DFT results

Compound & System & Functional & Remark & Harmonic frequency ω [1/cm] \\
\hline
α-cristobalite SiO2(101) with 4.9 single silanols per nm² & band of the O-H stretch of OH bonded to B (one mode per cell) at the reacting site after the step B-O-H* + Hf(NMe2)4 → B-O-Hf(NMe2)3* + HNMe2 (earlier: BCl3 binds at O-H and loses Cl as HCl, then H2O replaces the grafted group's Cl with OH, releasing HCl (twice)), 1.6 nm² cell & rev-vdW-DF2 & such values missed their lab check in r2SCAN+rVV10; the product may have lower forms & 3680 \\